DFT results

Rb₂AgCrCl₆ (space group Fm3̄m), neutral Ag on the Cr site (Ag_Cr), 40-atom simulation cell; hybrid DFT (HSE06) (remark: doubtful: the run may have ended in a false, metastable or unconverged electronic or spin state); calculated largest gap near E_F: 1.521 eV; calculated highest occupied to lowest unoccupied eigenvalue gap: 0.000 eV; total magnetic moment per cell: 9 μB
MgSc2Zn (space group P4/mmm), neutral Zn-on-Sc antisite, 32-atom cell; DFT (PBEsol); DOS near E_F (about ±0.4 eV): 0.923 states/eV per atom
Ta₂Co₆B (space group Fm3̄m), substitutional N on the B site (N_B), 1 out of 4; PBEsol+DMFT; largest local d moment surviving at long times in the paramagnet: 0.148 μB; max. d-shell μ_inst: 1.446 μB
Ba₂NH (space group P3̄m1), (112̄0)-oriented surface, 7.7 Å thin film; DFT (r2SCAN); electron affinity: 0.92 eV
Cu₁₄AlSn (space group Amm2), neutral interstitial B (Bᵢ), 48-atom simulation cell; DFT (r2SCAN); DOS near E_F (about ±0.4 eV): 0.280 states/eV per atom
Mg₂OS (space group Pmmn), substitutional As on the S site (As_S), 1 out of 8; DD-RSH-CAM; calculated largest gap near E_F: 2.233 eV; calculated highest occupied to lowest unoccupied eigenvalue gap: 2.109 eV; total magnetic moment per cell: 1 μB; largest atomic spin magnetic moment: 0.335 μB
RhPtAl₂ (space group Cmmm), neutral Al vacancy (V_Al), 32-atom simulation cell; DFT (r2SCAN); DOS near E_F (about ±0.4 eV): 0.278 states/eV per atom
TaWGe₂Si₂ (space group P4/mmm), neutral Si on the Ge site (Si_Ge), relative to the pure elements, supercell of 24 atoms; DFT (PBEsol); defect formation enthalpy ΔH_f: -0.45 eV
Zn₂GeO₄ (space group R3̄); SevenNet-l3i5 (machine-learned potential); ΔH_f: -1.58 eV atom⁻¹
Y2SnN (space group P63/mmc), (11-20) surface, 8.7 Å film; DFT (r2SCAN); E_surf: 1.21 J/m2
L12 Pt₃Al, substitutional Sn on the Pt site (Sn_Pt), 1 out of 24; DFT (r2SCAN); DOS near E_F (about ±0.4 eV): 0.420 states/eV per atom
Sn4PtS3Se7 (space group Cm), sheet, 1 layer; SCAN+rVV10 (remark: doubtful: it includes the strain energy of another functional's geometry); ΔH_f: -0.36 eV atom⁻¹